Calculated properties

GaMe3 adsorbed on hydroxylated bixbyite In2O3(111), with 3.4 bridging OH per nm², coverage 0.56 per nm², reacted: split into GaC2H6 (on O) and CH3 (on O), 1 Ga-C bond opened / rev-vdW-DF2//r2SCAN+rVV10 (remark: not checked against measurements; electrons probably enter the slab's conduction band, so it's sensitive to the cell and method; other products may be lower) / energy of reactive adsorption from the gas phase, negative for exothermic adsorption: -1.94 eV